Simulation summary

## NiRu2Al3 (P-3m1, No. 164)
LDA results
average volume per atom: 12 A^3/atom

## Ti3NbPd2 (P4/mmm)
r²SCAN results
basal-plane resistivity scaling figure of merit (ρ_0λ): 7.064 10⁻¹⁶ Ω m²
(ρλ)_c: 14.38 10⁻¹⁶ Ω m²
ν_VRH: 0.399

## CoPdPt2N (P4/mmm)
WC results
DOS near E_F (about ±0.2 eV): 1.298 states/eV per atom
spin polarization ratio near the Fermi energy: -41.75 %
largest atomic spin magnetic moment: 1.585 μB

## Ru3RhAl4 (Cmmm, No. 65)
LDA results
average volume per atom: 13 A^3/atom

## ordered Sn0.5Si0.125Ge0.375 (Cm, No. 8)
r²SCAN results
average volume per atom: 28 A^3/atom

## Mg2ScPd3 (P4/mmm, No. 123), +3% uniaxial strain along [110], other dimensions held
GGA-PBEsol results
remark: without LO-TO splitting
top zone-centre optical mode: 294 cm⁻¹

## Ti2NiAg (P4mm, No. 99)
GGA-PBEsol results
elastic stiffness coefficient c13: 124.2 GPa
elastic stiffness coefficient c33: 167.0 GPa
elastic stiffness coefficient c44: 92.52 GPa
ν_VRH: 0.320
polycrystalline longitudinal elastic wave velocity v_l: 5.481 km/s
transverse elastic wave velocity in the polycrystal: 2.818 km/s

## ScInS2 (P63/mmc), -3% biaxial strain in the (0001) plane
PET-OMAD-S (machine-learned potential) results
average volume per atom: 21 A^3/atom

## CdRhPdZn (F-43m, No. 216)
r²SCAN results
E_form: -0.4 eV per atom

## Pt2Rh3Al5 (P4/mmm, No. 123)
GGA-PBEsol results
remark: doubtful: the cell is unstable against strain in DFT
elastic stiffness coefficient c11: 200.6 GPa
elastic stiffness coefficient c12: 264.7 GPa
elastic stiffness coefficient c13: 145.7 GPa
elastic stiffness coefficient c33: 358.2 GPa
elastic stiffness coefficient c44: 101.7 GPa

## Cs6H4IBr (C2/m)
DD-RSH-CAM results
calculated bandgap: 5.3 eV

## Fr2AgAsCl6 (Fm-3m, No. 225), -2.4% biaxial strain in the (001) plane
GGA-PBEsol results
total (electronic + ionic) dielectric constant: 15

## MgLaPdAg (R3m, No. 160)
TM results
calculated bandgap: 0.0 eV

## Sn2HfSiO8 (C2/m)
PET-MAD-S 1.6 (machine-learned potential) results
lowest optical-branch frequency at the BZ center (negative for an imaginary mode): 94.31 cm⁻¹
Tr(κ_L)/3 at 300 K: 10.88 W m-1 K-1
orientation-averaged phonon thermal conductivity at 300 K for isotopically pure material: 11.02 W m-1 K-1

## SrS3 (Pc, No. 7)
GGA-PBEsol results
average volume per atom: 24 A^3/atom

## RbK2Cu3P2 (R-3m, No. 166)
GGA-PBEsol results
remark: doubtful
electron effective mass m*: 0.39 m₀

## Y2Fe4SiGe3 (Amm2)
GGA-PBEsol results
average volume per atom: 15 A^3/atom

## tetragonal SrHfO3 (I4/mcm), +0.75% biaxial strain in the (110) plane
GGA-PBEsol results
strain energy per atom: 1.835 meV/atom
average in-plane stress (tensile positive): 2.865 GPa

## AuSnBi (P3m1, No. 156)
GGA-PBEsol results
DOS near E_F (about ±0.2 eV): 0.463 states/eV per atom
average Fermi velocity: 10.76 10⁵ m/s

## CuAl5 (C2/m, No. 12)
r²SCAN results
mass per unit volume: 3.630 g/cc
mean nearest-neighbour distance: 2.741 Å
unit-cell edge length a: 4.785 Å
b-axis length: 8.331 Å
c-axis length: 4.825 Å
conventional unit-cell parameter β: 109.3 °

## PdMn7 (Fm-3m, No. 225)
r²SCAN results
remark: doubtful
average volume per atom: 15 A^3/atom

## Sc2IrNi3 (R-3m, No. 166)
r²SCAN results
lowest optical-branch frequency at the BZ center (negative for an imaginary mode): 95.20 cm⁻¹

## chalcopyrite CdSnAs2 (I-42d, No. 122), +1.6% biaxial strain in the (110) plane
LDA results
strain energy per atom: 4.673 meV/atom
average in-plane stress (tensile positive): 1.694 GPa

## FeRhCoSi (F-43m, No. 216), -2% uniaxial strain along [001]
HSE results
remark: without LO-TO splitting
top zone-centre optical mode: 297 cm⁻¹

## Hg2Zn2TeS3 (Cm, No. 8)
r²SCAN results
E_form: -0.5 eV per atom

## NaAlAsH (P63mc, No. 186)
PBEsol+D3(BJ)-ATM results
E_form: -0.4 eV per atom

## PbCd3SSe3 (Pmm2)
GLLB-SC results
harmonic average of the effective mass of holes over crystal directions: 0.924 m₀

## Zn2LaPtGa (I4mm)
GGA-PBEsol results
E_form: -0.6 eV per atom

## SrCuGa3 (I4mm)
r²SCAN results
(ρλ)_c: 15.75 10⁻¹⁶ Ω m²

## uzonite (As4S5), at 2 GPa
rVV10 results
calculated bandgap: 1.2 eV

## Na2ThP2 (P-3m1, No. 164), +1.5% uniaxial strain along [0001]
PET-OMat-S+D3(BJ) (machine-learned potential) results
average volume per atom: 24 A^3/atom

## Mg2La3Ga (Cmmm, No. 65)
LDA results
DOS near E_F (about ±0.2 eV): 1.082 states/eV per atom